Calculated properties

Crystal  Case  Method  Remark  Ne kinetic energy after reflection [eV]  Reflected Ne energy as a percentage of its incident energy [%]  Angle of reflection θ_r of Ne relative to the normal [°]  θ_scat of reflected Ne (measured from the incident direction) [°]
initially clean buckled-dimer Si(100)-p(2×2) with 13.5 F atoms added per nm²  one impact of a neutral 25 eV Ne atom, incident along the normal, aimed at a point 0.1 Å from the highest Si atom, on a line that passes 1.30 Å from F 0.8 Å above the top and 1.50 Å from F 0.6 Å above the top, slab at 0 K  r2SCAN molecular dynamics  not checked against measurements; one trajectory, not a mean  5.60  22.4  39  141